AgCuY4 (space group #123) by r2SCAN meta-GGA → states at the Fermi level 0.79 per eV per atom
In2Ga17 (space group R-3m) by r2SCAN meta-GGA → unscreened plasma energy of free electrons 6.68 eV, lowest plasmon 13.27 eV, plasmonic quality −ε1/ε2 at 633 nm 2.1, sunlight absorbed by an opaque piece 11 %, daylight through a 10 nm film 10 %, width of hyperbolic range 0.00 eV
Cs3AuHF (space group P21/m) by r2SCAN+rVV10 → mean Bader charge (Cs) 0.81 e, mean Bader charge (Au) -0.78 e, mean Bader charge (H) -0.76 e, mean Bader charge (F) -0.88 e
Y5MgZn6 (space group Immm) by r2SCAN meta-GGA → absorption of a small sphere in water (400 to 700 nm) 15 μm²/μm³, absorption of a small sphere in water (700 to 1350 nm) 7.6 μm²/μm³